First-principles data

- •In≡P2O dangling bond with an added F, near the Al2O3/InP(001) interface with In termination, 0.4 Å into the InP from interface 1, its upper cation-terminated (001) face against Al2O3: HISS (remark: one site in one model; shallow levels aren't counted; a lower structure may be missing; the passivant also bonds to other atoms) stable charge across the gap of InP 0.00 e